Calculated properties

compound	space group	system	theory	remark	result
reaction Ni(CH3N(CH2)CH2CH(CH3)O)(dmap)* → Ni(dmap)* + CH3N(CH2)CH2CH(CH3)O* on Ni-terminated δ-Ni2Si(100) (axes b < a < c)	-	dmap: 1-dimethylamino-2-propoxide	harmonic transition-state theory on RPBE//rev-vdW-DF2	the saddle has no imaginary mode on a rigid slab	log₁₀ of the forward rate constant k_f (s⁻¹) at 200 °C 8.2; log₁₀ of the forward rate constant k_f (s⁻¹) at 300 °C 9.1; log₁₀ of the forward rate constant k_f (s⁻¹) at 400 °C 9.7; log10 of the reverse rate constant in s⁻¹ at 300 °C, per site at unit coverages -3.3
reaction 1/2 [CoCl2]2(g) + SiCl4(g) + 3 H2(g) → CoSi(s) + 6 HCl(g)	-	-	ωB97M-V with measured sublimation enthalpies and rev-vdW-DF2's formation energy of the solid	this method missed its lab check	enthalpy of reaction at 298 K 1.59 eV
SiCl3I(ads) on TiSi2(111) (C54 phase, Si termination) with a precoverage of 8.8 Si/nm²	-	1.36 nm² cell	rev-vdW-DF2	this method missed its lab check on clean surfaces	chemisorption or physisorption energy (negative if bound) -0.49 eV; adsorption energy relative to that on the clean surface (positive = destabilized) -0.03 eV
amorphous oxide with a metal composition of In:Ga:Zn = 3:1:1	-	O atom (neighbours Zn at 1.89 Å (which has 3 O), Zn at 1.97 Å (4 O), Zn at 2.04 Å (4 O), Zn at 2.12 Å (4 O); 3.14 Å from the defect) at an O vacancy (charge +2; the missing O was bonded to 1 In and 3 Zn; nearest metals Zn at 2.2 Å, Zn at 2.6 Å, In at 2.7 Å, Zn at 2.7 Å and Zn at 3.3 Å)	LAK on r²SCAN geometries	such values missed their lab check; a learned potential made the glass	¹⁷O quadrupole coupling C_Q (eQV_zz/h) -1.23 MHz; electric-field-gradient (EFG) asymmetry η 0.65
clean (0001) surface of ruthenium	-	reaction EtI → I* + C2H5* (EtI = iodoethane), 1.01 nm² cell	r²SCAN+rVV10	-	Bader charge on the reacting C atom in the transition state -0.09 e; Bader charge on the reacting I atom in the transition state -0.08 e
cubic Mo	Im-3m	Mo-site Rh impurity at the screw dislocation (b = 1/2⟨111⟩), Burgers vector 1/2⟨111⟩, line along ⟨111⟩, one defect per 8.1 Å of line	GGA-PBEsol	-	nearest-neighbor distance of Rh in the bulk 2.74 Å; net charge on the rhodium atom from Löwdin population analysis, in the bulk 0.17 e
Zr–N bond scission in ZrF3-NHZr(OH)3 (oxidized Zr nitride surface cluster) by aqueous HF in the presence of H3O⁺	-	3 further explicit waters, etchant at 1 mol/L, its parts already together, a path on which the metal first binds the new group	PBE0-D3(BJ)/SMD//B3LYP-D4	this method missed its lab check; the metal has fewer neighbors than in many solids, so may react far more easily than its film; the metal may hold too few waters; ωB97M-V's barriers on metals are below measured ones; forms with a further bridge, which can be much lower, were left out	effective activation Gibbs energy at 25 °C (maximum rise above the lowest preceding minimum, reactants included) 59.0 kJ/mol; log10 of the Eyring rate constant per bond (s⁻¹) at 25 °C and 1 M preassociated etchant 2.5
a-InGaZnO4 obtained at a quenching rate of 270 K ps⁻¹	-	In atom (with a share of the trapped electrons; neighbours O at 2.06, 2.15 and 2.23 Å; nearest metal Ga at 2.57 Å; 3.79 Å from the defect) at interstitial H (charge -1; as a hydroxyl; nearest metals Zn at 2.6 Å, Zn at 2.7 Å, Zn at 2.8 Å, In at 2.9 Å and In at 3.3 Å)	LAK ΔSCF on r²SCAN geometries	not checked against measurements; a learned potential made the glass; metals trap two of the electrons, and in HSE06 such forms are almost never as stable as charge +1; includes a lasting rearrangement of the glass; without the cell's charged background, about 0.2 eV higher per unit of positive charge	In 3d BE shift vs. mean In BE of the defect-free film -0.20 eV
ScClBr⁻ + Cl dissociation channel of electron attachment to an isolated ScCl2Br molecule	-	-	r²SCAN-D4//ωB97X-D3(BJ)	not checked against measurements	thermochemical reaction threshold ΔE(0 K) 3.77 eV
single silicon adatom on the silicon-terminated (001) face of MnP-structured RhSi	-	ideal cut, lowest-energy termination	r²SCAN	this method missed its lab check on pure metals' adatoms; its lowest form is Si vacancy plus 2 × Si adatom; a lower path may exist; a lower form of the defect may exist; this ideal face wouldn't be stable in equilibrium	migration barrier perpendicular to [010] 1.11 eV; E_TS − E(unreconstructed defect) for migration across [010] 0.98 eV
perovskite-phase SrTiO3 with Zr occupying 3 of the Ti sites in 8 formula units	-	one quasi-random cell, stress-free, space group P1, pseudocubic axes a ≤ b ≤ c	PBEsol on r²SCAN+rVV10 geometries	not checked against measurements	⟨Z*_aa⟩ of Sr 2.51 e; mean strontium dynamical effective charge along the b axis 2.51 e; average dynamical effective charge of strontium in the c direction 2.58 e; ⟨Z*_aa⟩ of Zr 6.19 e; mean zirconium dynamical effective charge along the b axis 6.21 e; average dynamical effective charge of zirconium in the c direction 6.52 e
amorphous form of In2O3	-	In atom (bonded to 5 O; 3.85 Å from the defect) at an O vacancy holding two H (charge +2; as one H on metal and a hydroxyl; the missing O was bonded to 4 In; nearest metals In at 2.0 Å, In at 2.3 Å, In at 2.4 Å, In at 3.0 Å and In at 3.7 Å)	HSE06 on r²SCAN geometries	such values missed their lab check, which had only other elements; a learned potential made the glass	¹¹⁵In NQCC (C_Q) -233 MHz